{"compound": "Pd3Te", "system": "(110)-oriented slab, about 14 Å thick, with platinum in place of the outermost palladium", "method": "HSE06", "remark": "doubtful: the cells may differ in a second way, such as a distortion that only some of them made, so their differences needn't come from the stated change", "work function [eV]": 4.8}
{"compound": "Ba3Ag4Sn2(010) surface", "space_group": "C2/m, monoclinic", "system": "7.2 Å thin film", "method": "HISS", "work function [eV]": 3.2}
{"compound": "Y4ScAg5(110) surface", "space_group": "P4/mmm, tetragonal", "system": "5.0 Å thin film", "method": "r²SCAN", "work function [eV]": 3.3}
{"compound": "Mg2Pd3Zn(110) surface", "space_group": "P4/mmm, tetragonal", "system": "6.3 Å thin film", "method": "HSE06", "remark": "doubtful", "work function [eV]": 4.1}
{"compound": "MnFe2(001) surface", "space_group": "Fmmm, orthorhombic", "system": "6.0 Å thin film", "method": "r²SCAN", "work function [eV]": 4.9}
{"compound": "Ge3C", "space_group": "R-3m", "system": "(11-20) surface, 7.3 Å film", "method": "PBEsol", "work function [eV]": 4.5}
{"compound": "Ca2PtAu(010) surface", "space_group": "Amm2, orthorhombic", "system": "3.9 Å thin film", "method": "r2SCAN+SOC", "work function [eV]": 2.6}
{"compound": "Nb4CrSi3", "system": "(101) film, about 9 Å thick, with V for the outermost Nb", "method": "HISS", "work function [eV]": 4.4}